DFT results

## LaLu2Ga2 (space group #139)
DFT (PBEsol) results
formation energy: -0.45 eV per atom